Computed values

tetragonal Li5Ru4Rh6Si5 in I4/mmm
functional: DFT (r2SCAN)
density: 8.35 g/cm³
cohesive energy: 5.11 eV/atom
states at Fermi level: 0.51 per eV per atom

HoCo4B4 in P42/nmc
functional: DFT-PBE
density: 8.48 g/cm³
energy above competing phases: 10 meV/atom
states at Fermi level: 0.66 per eV per atom